DFT results

Task: estimate the PBEsol result for Ir2GaAl in P4/mmm.
Answer: density of states within about 0.2 eV of the Fermi energy 0.415 states/eV per atom, avg. Fermi velocity v_F 3.260 10⁵ m/s, G_H 66.90 GPa, E_VRH 184.2 GPa, C11 290.6 GPa and C12 231.1 GPa